Calculated properties

Cu2Si2AsP3 (space group C2), at 600 K by r²SCAN -> median mean free path of heat carriers 45 nm, median heat-carrier speed 3.0 km/s, median phonon scattering time for heat-carrying modes 14 ps
ScSbSe3 (space group R3m), at 600 K by r²SCAN+rVV10 -> median mean free path of heat carriers 20 nm, median heat-carrier speed 2.0 km/s, median phonon scattering time for heat-carrying modes 7.4 ps
rhombohedral Ba₂SeTe (space group R3̄m, #166), hole transport by HSE06 with spin–orbit coupling -> Seebeck coefficient (1e+18 cm⁻³ doping, 600 K) 564 μV K⁻¹, Seebeck coefficient (1e+19 cm⁻³ doping, 600 K) 369 μV K⁻¹, Seebeck coefficient (1e+20 cm⁻³ doping, 600 K) 200 μV K⁻¹, Seebeck coefficient (1e+21 cm⁻³ doping, 600 K) 91 μV K⁻¹
1T-silicon ditelluride by PBEsol with spin–orbit coupling -> Drude plasma frequency 3.8 eV, root-mean-square Fermi velocity 0.57 ×10⁶ m/s, logarithmic average phonon frequency ω_log 8.5 meV, Allen–Dynes root-mean-square phonon frequency ω_2 14 meV, λ⟨ω²⟩ 160 meV², median phonon energy weighted by α²F(ω)/ω 9.5 meV
rhombohedral InAlSb₂ (indium aluminum antimonide) (space group R3m, #160), hole transport by r²SCAN with spin–orbit coupling (remark: The undoped crystal's own electrons and holes change the coefficient by 10 μV/K or more up to 10¹⁸ per cm³ at 900 K, and the second set's often at heavier doping and lower temperature too. Those values hang on the gap, and on giving electrons and holes the same relaxation time. r2SCAN usually makes a gap too narrow. HSE06 gives these bands a gap of 0.91 eV) -> Seebeck coefficient (1e+18 cm⁻³ doping, 900 K) 347 μV K⁻¹, Seebeck coefficient (1e+19 cm⁻³ doping, 900 K) 359 μV K⁻¹, Seebeck coefficient (1e+20 cm⁻³ doping, 900 K) 193 μV K⁻¹, Seebeck coefficient (1e+21 cm⁻³ doping, 900 K) 74 μV K⁻¹
tetragonal SrCaS₂ (strontium calcium sulfide) (space group P4/nmm, #129), 600 K by r²SCAN+rVV10 -> lattice heat conductivity 4.7 W/m·K, isotopically pure κ_ph 4.8 W/m·K, lattice contribution to the thermal conductivity with 100 nm grains 3.2 W/m·K, lattice thermal diffusivity α_L 2.9 mm²/s, isochoric heat capacity per unit volume 1.62 MJ/(m³ K), specific-heat-weighted anharmonic phonon linewidth in percent of frequency 2.8
orthorhombic SrAg₂SnSe₄ (strontium silver tin selenide) (space group I222, #23) by r²SCAN with spin–orbit coupling (remark: The undoped crystal's own electrons and holes change the coefficient by 10 μV/K or more up to 10¹⁸ per cm³ at 300 K, up to 10¹⁹ at 600 K and up to 10¹⁹ at 900 K, and the second set's often at heavier doping and lower temperature too. Those values hang on the gap, and on giving electrons and holes the same relaxation time. r2SCAN usually makes a gap too narrow. HSE06 gives these bands a gap of 0.62 eV) -> undoped thermopower S at room temperature with relaxation time inversely proportional to the DOS -146 μV K⁻¹, undoped thermopower S at 600 K with relaxation time inversely proportional to the DOS -79 μV K⁻¹, undoped thermopower S at 900 K with relaxation time inversely proportional to the DOS -26 μV K⁻¹
CaTi2SnO6 (space group Amm2) by r²SCAN (remark: signs depend on the cell's orientation) -> NLO coefficient d31 21.9 pm/V, NLO coefficient d32 21.3 pm/V, NLO coefficient d33 8.90 pm/V
cubic In₇AlP₈ (indium aluminum phosphide) (space group F4̄3m, #216), In 3d, reference: indium, in space group 139 by r²SCAN -> binding energy relative to the valence band maximum 443.77 eV, core-level ΔE_b -0.13 eV, core-level shift excluding final-state screening -0.77 eV, final-state relaxation component of ΔBE 0.64 eV
LiNO3 (space group R-3c), electrons by HSE06 with spin–orbit coupling -> Seebeck coefficient (1e+18 cm⁻³ doping, 600 K) -787 μV K⁻¹, Seebeck coefficient (1e+19 cm⁻³ doping, 600 K) -589 μV K⁻¹, Seebeck coefficient (1e+20 cm⁻³ doping, 600 K) -390 μV K⁻¹, Seebeck coefficient (1e+21 cm⁻³ doping, 600 K) -196 μV K⁻¹
monoclinic GeTe₄Y₄ (space group C2/m, #12), 600 K by r²SCAN+rVV10 -> lattice thermal conductivity along the a axis 1.7 W/m·K, κ_ph ∥ b 3.0 W/m·K, κ_L,c 1.9 W/m·K
tetragonal BaCa₂Ti₂H₁₄ (barium calcium titanium hydride) (space group I4/mmm, #139) by r²SCAN with spin–orbit coupling -> undoped thermopower at 900 K with ∇T along a 306 μV K⁻¹, S_c (undoped, 900 K) -1111 μV K⁻¹